Calculated properties

Q: What does DFT (r2SCAN) give for WC-type osmium monoboride?
A: The minimum over directions of the r2SCAN phonon-limited resistivity ρ at 300 K is 6.40 μΩ cm, the ratio of the largest to the smallest principal resistivity calculated with r2SCAN is 2.12, the ρ_ph(77 K) from Ziman's formula with r2SCAN is 0.80 μΩ cm, the temperature coefficient of the phonon-limited resistivity at 300 K in r2SCAN is 0.42 % per K, the electron transport lifetime τ_tr at 300 K (Drude model, r2SCAN) is 14.6 fs and the r2SCAN plasma frequency is 6.56 eV.